{"compound": "samarium cobalt phosphide (SmCo2P2)", "space_group": "P4/nmm, No. 129", "method": "r²SCAN", "remark": "4f moments left out; the magnetic order is undecided", "net moment [μB per atom]": 0.14}
{"compound": "Lu15TaW7TcO48", "space_group": "P1", "method": "r²SCAN", "net moment [μB per atom]": 0.00}
{"compound": "yttrium manganese sulfide (Y4MnS7)", "space_group": "Cm, No. 8", "method": "r²SCAN+rVV10", "net moment [μB per atom]": 0.00}
{"compound": "SnS", "space_group": "Ama2", "method": "r²SCAN+rVV10", "net moment [μB per atom]": 0.00}
{"compound": "Sc3IrO", "space_group": "Cmcm", "method": "r²SCAN", "net moment [μB per atom]": 0.00}
{"compound": "magnesium cadmium selenide (Mg2CdSe3)", "space_group": "Cc, No. 9", "method": "r²SCAN+rVV10", "net moment [μB per atom]": 0.00}
{"compound": "actinium nickel oxide (AcNiO3)", "space_group": "Pm-3m, No. 221", "method": "r²SCAN", "net moment [μB per atom]": 0.20}
{"compound": "scandium hafnium mercury boride (Sc3HfHgB7)", "space_group": "P-3, No. 147", "method": "r²SCAN", "net moment [μB per atom]": 0.00}
{"compound": "palladium gallium oxide (Pd6GaO8)", "space_group": "Fm-3m, No. 225", "method": "r²SCAN", "net moment [μB per atom]": 0.00}
{"compound": "Zn2TeSe", "space_group": "R3m, No. 160", "method": "HSE06+D3", "net moment [μB per atom]": 0.00}
{"compound": "praseodymium zinc oxide (Pr2ZnO4)", "space_group": "P42/ncm, No. 138", "method": "HSEsol", "remark": "4f moments left out", "net moment [μB per atom]": 0.00}
{"compound": "ZnAl2As2Te", "space_group": "Cc", "method": "r²SCAN", "net moment [μB per atom]": 0.00}